DFT results

crystal & space group & system & functional & result \\
\hline
GeSb$_2$Se$_5$ & P2$_1$/m, monoclinic & - & r2SCAN+rVV10 & density ρ 5.51 g/cm³; energy above the convex hull of competing phases 79 meV per atom; E$_{coh}$ per atom 3.11 eV/atom; D(E$_F$) 0.08 per eV per atom \\
PtWCl6 & P-1 & - & r2SCAN+rVV10 & density ρ 5.40 g/cm³; energy above the convex hull of competing phases 57 meV per atom; E$_{coh}$ per atom 3.72 eV/atom \\
CuScO (copper scandium oxide) & P$\bar{3}$, trigonal & - & r2SCAN & density ρ 5.20 g/cm³; energy above the convex hull of competing phases 118 meV per atom; E$_{coh}$ per atom 5.71 eV/atom; D(E$_F$) 0.30 per eV per atom \\
Sc2SiSe5 & C2/m & - & r2SCAN+rVV10 & density ρ 4.34 g/cm³; E$_{coh}$ per atom 4.72 eV/atom \\
Hf-Ta-W compound HfTa$_2$W$_4$ & R$\bar{3}$m, rhombohedral & - & PBEsol & density ρ 17.22 g/cm³; D(E$_F$) 0.45 per eV per atom \\
Ba5CuC2O2 & C2/m & - & r2SCAN & density ρ 5.04 g/cm³; energy above the convex hull of competing phases 85 meV per atom; E$_{coh}$ per atom 4.57 eV/atom; D(E$_F$) 0.33 per eV per atom \\
BaNi$_2$HfO$_6$ (barium nickel hafnium oxide) & Pmm2, orthorhombic & - & r2SCAN+U & density ρ 7.33 g/cm³; energy above the convex hull of competing phases 63 meV per atom \\
NbGa$_3$B$_2$ (niobium gallium boride) & P2/c, monoclinic & - & r2SCAN & density ρ 6.11 g/cm³; energy above the convex hull of competing phases 71 meV per atom; E$_{coh}$ per atom 4.86 eV/atom; D(E$_F$) 0.18 per eV per atom \\
Y$_2$Ti$_3$N$_6$ (yttrium titanium nitride) & C2/m, monoclinic & - & r2SCAN & density ρ 5.03 g/cm³; E$_{coh}$ per atom 6.34 eV/atom \\
CoIrZn2 & I4/mmm & - & r2SCAN & density ρ 12.10 g/cm³; energy above the convex hull of competing phases 85 meV per atom; E$_{coh}$ per atom 3.84 eV/atom; D(E$_F$) 0.38 per eV per atom \\
BaMnSc2S5 & Pnnm & - & r2SCAN+U+rVV10 & density ρ 3.67 g/cm³; energy above the convex hull of competing phases 9 meV per atom \\
AgScMoO$_5$ (silver scandium molybdenum oxide) & P6$_3$/mmc, hexagonal & - & r2SCAN & density ρ 4.31 g/cm³; energy above the convex hull of competing phases 45 meV per atom; E$_{coh}$ per atom 5.63 eV/atom \\
Ag-Sn-Bi compound Ag$_3$Sn$_5$Bi$_2$ & P3m1, trigonal & - & r2SCAN+rVV10 & density ρ 7.51 g/cm³; energy above the convex hull of competing phases 29 meV per atom; E$_{coh}$ per atom 3.16 eV/atom; D(E$_F$) 0.13 per eV per atom \\
Co-Ru compound Co$_2$Ru$_5$ & P$\bar{3}$m1, trigonal & - & r2SCAN & density ρ 11.50 g/cm³; energy above the convex hull of competing phases 61 meV per atom; E$_{coh}$ per atom 5.79 eV/atom; D(E$_F$) 0.90 per eV per atom \\
Ni-Ir compound Ni$_6$Ir & C2/c, monoclinic & - & r2SCAN & density ρ 11.56 g/cm³; energy above the convex hull of competing phases 0 meV per atom; E$_{coh}$ per atom 5.01 eV/atom; D(E$_F$) 0.99 per eV per atom \\
AlVO4 & P-1 & - & r2SCAN & density ρ 4.25 g/cm³; E$_{coh}$ per atom 6.07 eV/atom \\
BiRuTaO$_7$ (bismuth ruthenium tantalum oxide) & P1, triclinic & - & r2SCAN+rVV10 & density ρ 7.90 g/cm³; energy above the convex hull of competing phases 58 meV per atom; E$_{coh}$ per atom 5.56 eV/atom; D(E$_F$) 0.10 per eV per atom \\
NiMo$_2$O$_7$ (nickel molybdenum oxide) & Pbcn, orthorhombic & - & r2SCAN+U+rVV10 & density ρ 5.23 g/cm³; energy above the convex hull of competing phases 87 meV per atom \\
BaCo2SnN2 & P21/c & - & r2SCAN & density ρ 6.15 g/cm³; energy above the convex hull of competing phases 1 meV per atom; E$_{coh}$ per atom 4.40 eV/atom; D(E$_F$) 0.28 per eV per atom \\
Sb$_2$Si$_3$S$_6$ & P$\bar{1}$, triclinic & - & r2SCAN+rVV10 & density ρ 2.89 g/cm³; energy above the convex hull of competing phases 31 meV per atom; E$_{coh}$ per atom 4.09 eV/atom \\
CrNb$_5$O$_4$ (chromium niobium oxide) & P4/mmm, tetragonal & - & r2SCAN & density ρ 7.37 g/cm³; energy above the convex hull of competing phases 153 meV per atom; E$_{coh}$ per atom 6.32 eV/atom; D(E$_F$) 0.44 per eV per atom \\
SrMnO$_2$(SO$_4$) & P2$_1$/c, monoclinic & - & r2SCAN+U & density ρ 3.93 g/cm³; energy above the convex hull of competing phases 55 meV per atom \\
BaC$_2$O$_4$·H$_2$O & C2/m, monoclinic & - & r2SCAN+rVV10 & density ρ 3.54 g/cm³; energy above the convex hull of competing phases 40 meV per atom; E$_{coh}$ per atom 5.39 eV/atom \\
Cs2AuBi & Cmcm & - & r2SCAN & density ρ 6.25 g/cm³; energy above the convex hull of competing phases -41 meV per atom; E$_{coh}$ per atom 2.31 eV/atom \\
Cu$_2$SnPS$_4$F & C2, monoclinic & - & r2SCAN+rVV10 & density ρ 4.19 g/cm³; energy above the convex hull of competing phases 49 meV per atom; E$_{coh}$ per atom 3.86 eV/atom \\
CuCdNb4Br4F24 & P-1 & - & rev-vdW-DF2 & density ρ 3.81 g/cm³; energy above the convex hull of competing phases 20 meV per atom \\
YGeO$_3$ & P4$_1$2$_1$2, tetragonal & no spin & r2SCAN & density ρ 5.10 g/cm³; E$_{coh}$ per atom 6.08 eV/atom \\
Y$_2$Pt$_3$Si (yttrium platinum silicide) & P2$_1$/c, monoclinic & - & r2SCAN & density ρ 11.31 g/cm³; energy above the convex hull of competing phases 47 meV per atom; E$_{coh}$ per atom 6.25 eV/atom; D(E$_F$) 0.44 per eV per atom \\
GdCu2O4 & C2/c & - & r2SCAN+U & density ρ 7.41 g/cm³; energy above the convex hull of competing phases -42 meV per atom \\
PdAl$_2$O$_4$ (palladium aluminate) & P$\bar{1}$, triclinic & - & r2SCAN & density ρ 5.17 g/cm³; energy above the convex hull of competing phases 178 meV per atom; E$_{coh}$ per atom 5.59 eV/atom \\
NbNF$_2$ & Pbca, orthorhombic & - & r2SCAN+rVV10 & density ρ 4.96 g/cm³; energy above the convex hull of competing phases 5 meV per atom; E$_{coh}$ per atom 5.80 eV/atom \\
Mn2MoF7 & C2 & - & r2SCAN+U & density ρ 4.17 g/cm³; energy above the convex hull of competing phases 31 meV per atom \\